{"compound": "WSnS3Se", "space_group": "Imm2", "system": "(110) surface, 15.3 Å film", "method": "r2SCAN", "surface energy σ [J m-2]": 0.27}
{"compound": "V2PtSi2", "space_group": "P4/mbm", "system": "(100) surface, 9.3 Å film", "method": "PBEsol", "surface energy σ [J m-2]": 2.50}
{"compound": "orthorhombic HfZr2Rh2NiAl3 (010)", "space_group": "#38", "system": "d_slab = 18.2 Å", "method": "r2SCAN+rVV10", "surface energy σ [J m-2]": 2.40}
{"compound": "FrCdI3", "space_group": "C2/m", "system": "(001) surface, 12.2 Å film", "method": "r2SCAN", "surface energy σ [J m-2]": 0.06}
{"compound": "cubic CrFeCoGa (110)", "space_group": "#216", "system": "d_slab = 8.0 Å", "method": "PBEsol", "remark": "doubtful", "surface energy σ [J m-2]": 2.35}
{"compound": "AgPSe", "space_group": "Pnma", "system": "(100) surface, 18.4 Å film", "method": "HISS+SOC", "remark": "doubtful: it includes the strain energy of another functional's geometry", "surface energy σ [J m-2]": 0.19}
{"compound": "Cu2I3", "space_group": "Cc", "system": "(010) surface, 12.3 Å film", "method": "SevenNet-0 (machine-learned potential)", "surface energy σ [J m-2]": 0.07}
{"compound": "orthorhombic Ba2SrAg (010)", "space_group": "#62", "system": "d_slab = 11.1 Å", "method": "r2SCAN+SOC", "surface energy σ [J m-2]": 0.37}
{"compound": "orthorhombic CaLa2Zn (001)", "space_group": "#71", "system": "d_slab = 6.1 Å", "method": "HSE06", "remark": "doubtful: it includes the strain energy of another functional's geometry", "surface energy σ [J m-2]": 0.95}
{"compound": "HfZr3Sb2P2", "space_group": "P3m1", "system": "(11-20) surface, 5.7 Å film", "method": "r2SCAN", "surface energy σ [J m-2]": 1.55}
{"compound": "tetragonal Sc3ZnAl2 (110)", "space_group": "#123", "system": "d_slab = 9.3 Å", "method": "PET-OMat-S (machine-learned potential)", "remark": "doubtful: the cells may differ in a second way, such as a distortion that only some of them made, so their differences needn't come from the stated change", "surface energy σ [J m-2]": 1.26}
{"compound": "tetragonal Ag3CuAl2 (110)", "space_group": "#99", "system": "d_slab = 8.6 Å", "method": "GAM", "remark": "doubtful: it includes the strain energy of another functional's geometry", "surface energy σ [J m-2]": 1.14}